Computed values

According to r²SCAN, Sr2PdPtH8 [C2/m] has a ⟨d⟩ from the Sr site to its 12 NNs of 2.708 angstrom.